Simulation summary

* B4PAs2Sb in R3m, -0.5% biaxial strain in the (11-20) plane: DFT-HSE06 unit cell dimension a 3.403 Å, c-axis lattice parameter 33.38 Å, ρ_calc 5.129 g/cm³, ⟨dNN⟩ 2.039 Å, distance from phosphorus to the closest atom in its first coordination shell 1.920 Å, first-shell P bond distance (max.) 2.063 Å
* AgCaSeBr in R-3m: rVV10 lowest zone-centre optic mode frequency (negative when imaginary) 37.36 cm-1
* InTlAg2I4 in P2/m: DFT-PBEsol Debye temperature from elastic constants 113.7 K
* ordered In0.5Al0.5As0.25Sb0.75 in P-4m2: rev-vdW-DF2 (remark: doubtful: the gap is so narrow that the bands may be crossed or inverted) calculated min. direct gap 0.098 eV